Computed values

compound & system & functional & remark & adsorption energy (negative if bound) [eV] \\
\hline
SiH2(NMe2)2 adsorbed on hydroxylated α-Al2O3(0001), with 15.3 bridging OH per nm² & molecularly adsorbed at 0.73 per nm² & rev-vdW-DF2//r²SCAN+rVV10 & not checked against measurements & -0.61 \\